Computed values

## hexagonal YNi3Pt2 (P6/mmm, no. 191)
DFT (r2SCAN) results
volume: 15.3 Å³/atom

## cubic WFe4Zn (F-43m, no. 216)
DFT (r2SCAN) results
volume: 12.5 Å³/atom